First-principles data

Within PBEsol, ilmenite-type CoMnO3 (-3% [0001] uniaxial strain) is found to have a mean transverse normal strain of 0.986 %.
Within PBEsol, tetragonal EuNb2O6 in P4/mmm (+1% [001] uniaxial strain) is found to have a mean transverse normal strain of -0.271 %.
corundum-type Ga2O3 (-1.2% [11-20] uniaxial strain) was studied in PBEsol, where its mean transverse normal strain equals 0.419 %.
In2GaAlO6 in R3 (-1.5% uniaxial strain along [11-20]) was studied in PBEsol, where its mean transverse normal strain equals 0.505 %.
Within PBE+D3(BJ), trigonal ordered AlTe0.5Se0.25S0.25 in P3m1 (-2% [1-100] uniaxial strain) is found to have a mean transverse normal strain of 0.464 %.
trigonal NTiW in P3m1 (-1.5% [0001] uniaxial strain) was studied in PBE, where its mean transverse normal strain equals 0.465 %.
CdI2-type HfS2 (+2% [1-100] uniaxial strain) was studied in PBE+D3(BJ), where its mean transverse normal strain equals -0.333 %.
Within rev-vdW-DF2, h-BN in P63/mmc (-2.4% uniaxial strain along [0001]) is found to have a mean transverse normal strain of -0.007 %.
Within LDA, tetragonal MnO6Pb2Ti in P4/mmm (-0.8% [110] uniaxial strain) is found to have a mean transverse normal strain of 0.225 %.
Within PBE, tetragonal KN2NaPb in P-4m2 (+1.5% [110] uniaxial strain) is found to have a mean transverse normal strain of -0.246 %.
Within PBE+D3(BJ), CdSnS2 in R3m (+0.75% uniaxial strain along [1-100]) is found to have a mean transverse normal strain of -0.269 %.
rhombohedral GaO3Sc in R-3 (+0.75% [11-20] uniaxial strain) was studied in PBEsol, where its mean transverse normal strain equals -0.260 %.
Within PBEsol, wurtzite OZn in P6_3mc (+0.5% [11-20] uniaxial strain) is found to have a mean transverse normal strain of -0.185 %.
Within PBEsol, hexagonal CoPd in P-6m2 (-1.5% [0001] uniaxial strain) is found to have a mean transverse normal strain of 0.405 %.
trigonal GaGe2SbTe5 in P3m1 (+2.4% [0001] uniaxial strain) was studied in rev-vdW-DF2, where its mean transverse normal strain equals -0.596 %.
Within PBEsol, hexagonal AlLuO6Sc2 in P-6m2 (-3% [0001] uniaxial strain) is found to have a mean transverse normal strain of 0.823 %.